InSH (Pm) (-1% uniaxial strain along [001]) was studied in TPSSh, where its calculated minimum direct band gap equals 2.562 eV.